Simulation summary

Formula & Case & Theory & Remark & ΔE = E$_{final}$ − E$_{initial}$ [eV] \\
\hline
an As dangling bond (backed by two Ga) near the interface of Al2O3 on As-terminated GaAs(001) & 0.7 Å into the GaAs from interface 1, the upper As-terminated (001) face of GaAs against Al2O3, total charge 0, reaction: among the atoms of As• + NH3, a step that breaks As-As, Al-N and N-H and forms As-N, As-H and Al-N & LC-ωPBE & one path at one site in one model; the dangling bond's spin starts on another atom; not checked against measurements & 0.77 \\
oxygen vacancy near the a-Al$_{2}$O$_{3}$/a-SiO$_{2}$ interface & 0.9 Å into the amorphous SiO2 from interface 1, total charge 0, reaction: Si-Si + H2O → Si-OH + H-Si & r²SCAN+rVV10 & one path at one site in one model; an end point may not be fully relaxed; the path dips below its end; the products have a lower arrangement; not checked against measurements & 0.72 \\
threefold-coordinated Ge atom with one dangling bond and three Ge neighbours, near the interface between GeO$_{2}$ and Ge(001) & 1.5 Å into the Ge from interface 2, total charge 0, reaction: Ge• + H2O → Ge-OH + H & HISS & one path at one site in one model; the end is hardly a minimum; not checked against measurements & 1.62 \\
Si dangling bond bonded to two O atoms and one Si atom near the interface between SiO$_{2}$ and Si(111) & 1.4 Å into the amorphous SiO2 from interface 1, total charge 0, reaction: Si• + HCl → Si-Cl + H & RPBE & one path at one site in one model; the released atom ends up bonded, not free; the start was held apart, and is no minimum; the path dips below its start; not checked against measurements & -1.14 \\